Computed values

crystal & symmetry & system & functional & remark & result \\
\hline
monoclinic ZrO2 & P21/c & Ca on Zr's site, charge -1, spin 1/2, about C1 symmetry, nucleus: O with 3 Zr at 2.04 to 2.18 Å, 2.75 Å from the atom with the most spin & r²SCAN on HSE06 geometries & this charge is never the stable one; in a test radical the isotropic part was over 25% off the all-electron value & isotropic ¹⁷O hyperfine coupling a -12.7 MHz; axial ¹⁷O hyperfine coupling b (A∥ = a + 2b) -11.9 MHz \\
HfZrO4 & Pc & F on O's site next to Ga on Hf's site, polar orthorhombic phase, Hf and Zr in alternate (001) planes, charge -1, spin 1/2, on the O site with 2 Hf and 1 Zr at a mean 2.11 Å, about C1 symmetry, nucleus: O with 1 Ga at 1.97 Å, 1 Hf at 2.09 Å and 1 Zr at 2.10 Å, 1.97 Å from the atom with the most spin & HSE06 & this charge is never the stable one & isotropic ¹⁷O hyperfine coupling a -114 MHz; axial ¹⁷O hyperfine coupling b (A∥ = a + 2b) -11.9 MHz; quadrupole coupling eQVzz/h of ¹⁷O -2.70 MHz; field-gradient asymmetry η 0.85; net spin on the atom (in its Voronoi cell) 0.083 electrons; net s spin on the atom (in its PAW sphere) 0.013 electrons \\
ZrSiO4 & I41/amd & vacancy of O next to interstitial H, charge 0, spin 1/2, about Cs symmetry, nucleus: O with 1 Si at 1.63 Å and 2 Zr at 2.18 to 2.20 Å, 2.18 Å from the atom with the most spin & HSE06 & this charge is never the stable one & isotropic ¹⁷O hyperfine coupling a 9.30 MHz; axial ¹⁷O hyperfine coupling b (A∥ = a + 2b) -1.54 MHz; net spin on the atom (in its Voronoi cell) 0.043 electrons; net s spin on the atom (in its PAW sphere) -0.001 electrons; net p spin on the atom (in its PAW sphere) -0.011 electrons \\
magnesium oxide & - & Zr at the Mg position (Zr_Mg), charge 0, spin 1, about D4h symmetry, nucleus: O with 6 Mg at 2.10 to 2.11 Å, 3.64 Å from the atom with the most spin, mean of 8 alike & DD-PBE0 on HSE06 geometries & - & isotropic ¹⁷O hyperfine coupling a -0.21 MHz; axial ¹⁷O hyperfine coupling b (A∥ = a + 2b) -0.25 MHz; quadrupole coupling eQVzz/h of ¹⁷O 0.05 MHz; net spin on the atom (in its Voronoi cell) 0.003 electrons \\
corundum (alumina) & - & S at the O position (S_O), charge +1, spin 1/2, about C2 symmetry, nucleus: O with 4 Al at 1.87 to 2.07 Å, 2.69 Å from the atom with the most spin, mean of 2 alike & PBEsol on HSE06 geometries & this charge is never the stable one & isotropic ¹⁷O hyperfine coupling a -18.5 MHz; axial ¹⁷O hyperfine coupling b (A∥ = a + 2b) -14.5 MHz; quadrupole coupling eQVzz/h of ¹⁷O 2.01 MHz; net spin on the atom (in its Voronoi cell) 0.092 electrons \\
HfO2 & Pca21 & W on Hf's site, charge -2, spin 1, about C1 symmetry, nucleus: O with 3 Hf at 2.12 to 2.24 Å and 1 W at 2.20 Å, 2.2 Å from the atom with the most spin & HSE06 & this charge is never the stable one; the electron may be partly the host's own & isotropic ¹⁷O hyperfine coupling a -5.19 MHz; axial ¹⁷O hyperfine coupling b (A∥ = a + 2b) 2.22 MHz; quadrupole coupling eQVzz/h of ¹⁷O 1.42 MHz; field-gradient asymmetry η 0.89; net spin on the atom (in its Voronoi cell) 0.073 electrons; net s spin on the atom (in its PAW sphere) 0.001 electrons \\
anatase titanium dioxide & - & Al–H complex (Al_Ti–H_i), charge +1, spin 1/2, about Cs symmetry, nucleus: O with 3 Ti at 1.92 to 1.99 Å, 2.73 Å from the atom with the most spin, mean of 2 alike & DD-PBE0 on HSE06 geometries & a lower, rearranged state exists & isotropic ¹⁷O hyperfine coupling a -7.60 MHz; axial ¹⁷O hyperfine coupling b (A∥ = a + 2b) -6.92 MHz; quadrupole coupling eQVzz/h of ¹⁷O -1.10 MHz; net spin on the atom (in its Voronoi cell) 0.040 electrons \\
A-lanthanum oxide & - & Al–Sr complex (Al_La–Sr_La), charge 0, spin 1/2, about C1 symmetry, nucleus: O with 1 Al at 1.79 Å and 3 La at 2.49 to 3.24 Å, 2.74 Å from the atom with the most spin & DD-PBE0 on HSE06 geometries & a lower, rearranged state exists & isotropic ¹⁷O hyperfine coupling a -17.4 MHz; axial ¹⁷O hyperfine coupling b (A∥ = a + 2b) -19.8 MHz; quadrupole coupling eQVzz/h of ¹⁷O 2.15 MHz; net spin on the atom (in its Voronoi cell) 0.118 electrons \\
β-Ga2O3 & C2/m & Al on Ga's site next to Zn on Ga's site, charge +1, spin 1, on the Ga site with 4 O at a mean 1.84 Å and the Ga site with 6 O at a mean 2.00 Å, about C1 symmetry, nucleus: O with 2 Ga at 1.91 to 2.02 Å and 1 Zn at 2.00 Å, 3.13 Å from the atom with the most spin & DD-PBE0 on HSE06 geometries & - & isotropic ¹⁷O hyperfine coupling a -36.7 MHz; axial ¹⁷O hyperfine coupling b (A∥ = a + 2b) -55.4 MHz; quadrupole coupling eQVzz/h of ¹⁷O -9.55 MHz; net spin on the atom (in its Voronoi cell) 0.707 electrons \\
cubic yttrium oxide & - & N–vacancy complex (N_O–V_Y), charge +1, spin 1/2, on the Y site with 6 O at a mean 2.28 Å, about C1 symmetry, nucleus: O with 1 N at 1.36 Å and 3 Y at 2.43 to 2.74 Å, 1.36 Å from the atom with the most spin, mean of 2 alike & DD-PBE0 on HSE06 geometries & - & isotropic ¹⁷O hyperfine coupling a -17.1 MHz; axial ¹⁷O hyperfine coupling b (A∥ = a + 2b) -26.5 MHz; quadrupole coupling eQVzz/h of ¹⁷O -11.7 MHz; net spin on the atom (in its Voronoi cell) 0.146 electrons \\
quartz (silica) & P3221 & Ge–S complex (Ge_Si–S_O), charge -1, spin 1/2, about C1 symmetry, nucleus: O with 1 Si at 1.59 Å and 1 Ge at 1.84 Å, 1.84 Å from the atom with the most spin & PBEsol on HSE06 geometries & a lower, rearranged state exists & isotropic ¹⁷O hyperfine coupling a -120 MHz; axial ¹⁷O hyperfine coupling b (A∥ = a + 2b) -23.2 MHz; quadrupole coupling eQVzz/h of ¹⁷O -4.33 MHz; net spin on the atom (in its Voronoi cell) 0.151 electrons \\
HfSiO4 & I41/amd & F on O's site next to P on Si's site, charge +1, spin 1/2, about Cs symmetry, nucleus: O with 1 Si at 1.65 Å and 2 Hf at 2.16 to 2.24 Å, 2.57 Å from the atom with the most spin & PBEsol on HSE06 geometries & this charge is never the stable one & isotropic ¹⁷O hyperfine coupling a -31.9 MHz; axial ¹⁷O hyperfine coupling b (A∥ = a + 2b) -9.90 MHz; quadrupole coupling eQVzz/h of ¹⁷O 2.95 MHz; net spin on the atom (in its Voronoi cell) 0.069 electrons \\